First-principles data

At the DFT (PBEsol) level, Al2FeNi in P4/mmm shows a density of 6.059 g/cm³, a mean distance to the nearest neighbour of 2.452 Å, a lattice constant a of 2.870 Å, a lattice constant c of 5.607 Å and a mean distance from the Ni site to its 8 nearest neighbours of 2.495 Å.